Computed values

MACE-MPA-0 (machine-learned potential) run on Li4S3OH4 [Pm, #6] (remark: doubtful: the cell and its end members may not have kept one structure) finished: E_mix (ref. LiOH and LiSH, both Ama2) = 37.18 meV/atom
DFT-LDA run on Li4SO3H4 [Pm, #6] (remark: doubtful: it includes the strain energy of another functional's geometry) finished: E_mix (ref. LiOH and LiSH, both Ama2) = 33.81 meV/atom